| compound | system | method | remark | core-level C 1s binding-energy shift (relative to C bonded to H and 2 C in gaseous pyrrole) [eV] | initial-state part of the C 1s shift (relative to C bonded to H and 2 C in gaseous pyrrole) [eV] | final-state (screening) part of the C 1s shift (relative to C bonded to H and 2 C in gaseous pyrrole) [eV] |
|---|---|---|---|---|---|---|
| amorphous SiO2 with a surface OH density of 4.1 nm⁻² | C atom (in a molecule with no bond to the surface; bonded to H and 2 C; one of 2 alike) of intact adsorbed pyrrole, coverage = 0.69/nm2 | r2SCAN ΔSCF on r2SCAN+rVV10 geometries | not checked against measurements; one small patch, and a learned potential made the glass; the surface is metastable, as it has a lower form | 0.15 | 0.92 | -0.77 |